First-principles data

With r2SCAN, we obtain for an ordered substitutional alloy with Cd occupying 1/16 of the Mo sites in Mo (Im-3m) (neutral Mo15Cd supercell, space group Pm-3m, uniaxial tension along [100], transverse stresses relaxed) (remark: not checked against measurements; earlier instabilities weren't tested) a theoretical tensile strength, taken at the first true-stress peak of 23.2 GPa, a critical engineering strain εc at peak tensile stress of 12.5 % and an ideal tensile strength change (σ_alloy − σ_host)/σ_host of -26.4 %. Calculations on an ordered alloy with S on 1 of 16 Cu sites in Cu (Fm-3m) (neutral Cu15S cell of symmetry Im-3m, in tension along [110], other stresses relaxed) with PBEsol (remark: not checked against measurements; earlier instabilities weren't tested) yield a theoretical tensile strength, taken at the first true-stress peak of 4.48 GPa, a critical engineering strain εc at peak tensile stress of 7.5 % and an ideal tensile strength change (σ_alloy − σ_host)/σ_host of -21.0 %. With RPBE, we obtain for Mo2C (Pbcn) (ζ-Fe2N-type structure (a < c < b), uniaxial tension along [010], other stresses relaxed) (remark: the same calculation in r2SCAN missed its lab check; the functionals may not fail in the same way; in r2SCAN an instability sets in before the peak) a theoretical tensile strength, taken at the first true-stress peak of 32.6 GPa. Calculations on an ordered alloy with N on 1 of 8 P sites in InP (F-43m) (neutral In8P7N cell of symmetry F-43m, in tension along [111], other stresses relaxed) with PBEsol (remark: not checked against measurements; the functionals may not fail in the same way; earlier instabilities weren't tested; the crystal gives way abruptly) yield a theoretical tensile strength, taken at the first true-stress peak of 10.6 GPa and a critical engineering strain εc at peak tensile stress of 11.6 %. With r2SCAN, we obtain for SiC (F-43m) (tensile loading in the [210] direction, uniaxial stress state) (remark: this method missed its lab check) a theoretical tensile strength, taken at the first true-stress peak of 61.4 GPa and a normalised ideal strength σid/E of 0.143. Calculations on Ru (Fm-3m) ([111] tensile test at a constant confining pressure of 4 GPa, other stresses relaxed, stress and strain measured from the hydrostatically compressed state) with RPBE (remark: not checked against measurements; in r2SCAN an instability sets in before the peak) yield a theoretical tensile strength, taken at the first true-stress peak of 49.5 GPa and a critical engineering strain εc at peak tensile stress of 20 %. With r2SCAN, we obtain for Re (P63/mmc) (tensile loading in the [2-1-10] direction, uniaxial stress state) (remark: this method missed its lab check; in r2SCAN the structure is unstable, or nearly so, even before it's strained; the structure may change to another form before the highest stress; earlier instabilities weren't tested) a theoretical tensile strength, taken at the first true-stress peak of 21.0 GPa and a normalised ideal strength σid/E of 0.044. With PBEsol, we obtain for an ordered substitutional alloy with V occupying 1/8 of the Ti sites in TiN (Fm-3m) (neutral Ti7VN8 cell of symmetry Fm-3m, in tension along [100], other stresses relaxed) (remark: not checked against measurements; may be of another magnetic state; earlier instabilities weren't tested; the pure host has one before its peak) a theoretical tensile strength, taken at the first true-stress peak of 35.4 GPa and a critical engineering strain εc at peak tensile stress of 15 %. With r2SCAN, we obtain for ZnTe (F-43m) (tensile loading in the [110] direction, uniaxial stress state) (remark: this method missed its lab check) a theoretical tensile strength, taken at the first true-stress peak of 7.70 GPa and a normalised ideal strength σid/E of 0.113. Calculations on In2O3 (Ia-3) (bixbyite-type, [110] tensile loading, all other stress components relaxed) with HSE06 on r2SCAN geometries (remark: the same calculation in r2SCAN missed its lab check; earlier instabilities weren't tested) yield an estimated ideal tensile strength σ_ideal at the r2SCAN peak-stress strain of 16.1 GPa. Calculations on SiO2 (P42/mnm) (rutile type, tensile loading in the [001] direction, transverse and shear stresses relaxed) with RPBE (remark: the same calculation in r2SCAN missed its lab check; in r2SCAN an instability sets in before the peak) yield a theoretical tensile strength, taken at the first true-stress peak of 54.8 GPa. Calculations on Ni3Al (Pm-3m) (ordered fcc (L1_2), tensile axis ∥ [100], σij = 0 except for the axial component) with PBEsol (remark: this method missed its lab check; in PBEsol an instability sets in before the peak) yield a theoretical tensile strength, taken at the first true-stress peak of 39.7 GPa and a normalised ideal strength σid/E of 0.274.